Within MS-PBEl, Zr2Ta4Mo2SiGe3 (space group C2, monoclinic) (remark: doubtful: it includes the strain energy of another functional's geometry) is found to have an energy of mixing from ZrTa2MoSi2 and ZrTa2MoGe2 in the Fmm2 structure of -0.147 meV/atom.